Compound	Symmetry	System	Method	Formation energy [eV]
Ag<sub>4</sub>Ir<sub>4</sub>O<sub>13</sub>	F-43m	neutral missing O atom, μ_O at the O-rich limit	DFT (r2SCAN)	-0.8
YMoS<sub>3</sub>	P-31m	neutral missing Mo atom, μ_Mo at the Mo-rich limit	DFT (r2SCAN)	1.4
Tl<sub>2</sub>Ir<sub>2</sub>O<sub>7</sub>	P3<sub>1</sub>21	neutral missing O atom, μ_O at the O-rich limit	DFT (r2SCAN)	1.9
Pt3Cd7	Imm2	neutral Pt vacancy, Pt-rich	DFT (r2SCAN)	0.3
LuAlTe<sub>3</sub>	Pnnm	neutral missing Te atom, μ_Te at the Te-rich limit	HSE06+D3	3.2
MnPt<sub>12</sub>Sn<sub>3</sub>	P4/mmm	neutral missing Sn atom, μ_Sn at the Sn-rich limit	DFT (r2SCAN)	2.5
delafossite AgAlO<sub>2</sub>	R-3m	neutral missing O atom, μ_O at the O-rich limit	hybrid DFT (HSE06)	4.7
Li<sub>4</sub>ScHf<sub>2</sub>N<sub>5</sub>	P2<sub>1</sub>/c	neutral missing N atom, μ_N at the N-rich limit	DFT (r2SCAN)	4.4
CaGd<sub>3</sub>Y<sub>4</sub>N<sub>8</sub>	I4/mmm	neutral missing N atom, μ_N at the N-rich limit	DFT (r2SCAN)	0.5
Ba<sub>3</sub>BiI<sub>3</sub>	I4<sub>1</sub>32	neutral missing I atom, μ_I at the I-rich limit	r2SCAN+rVV10	3.8
WSi<sub>2</sub>O<sub>6</sub>	C2/c	neutral missing O atom, μ_O at the O-rich limit	r2SCAN+U	5.4
Ba<sub>2</sub>GeN<sub>2</sub>	P4<sub>2</sub>/mbc	neutral missing N atom, μ_N at the N-rich limit	DFT (r2SCAN)	1.2